## clean TiN(100) vs. amorphous Si₃N₄ (4.3 NH₂/nm², 4.3 NH/nm²), initial uptake of (2,4-dimethylpentadienyl)(ethylcyclopentadienyl)ruthenium after the inhibitor butanal (100 Pa; a full layer wherever it stays), p_precursor = 10 Pa
transition-state theory on rev-vdW-DF2//r2SCAN+rVV10 (no better than guessing on published processes) results
remark: this method missed its lab check on sticking probabilities; first steps on ideal surfaces, not a film's selectivity; one patch of a glass that a learned potential made; the slab has a lower form; this approach missed its lab check on selectivity; uptake on Si3N4 may be too low; uptake on TiN(100) may be too low
log10 of the uptake rate on TiN(100) over that on Si3N4 (250 °C): -49.1
log10 of the uptake rate on TiN(100) over that on Si3N4 (350 °C): -42.2